First-principles data

Crystal	Space group	Functional	Remark	Excess enthalpy over a mechanical mixture of R3 Lu₂GaAlO₆ and R3 Lu₂ScAlO₆ [meV atom⁻¹]
Lu4ScGaAl2O12	R3	rev-vdW-DF2	doubtful: it includes the strain energy of another functional's geometry	2.146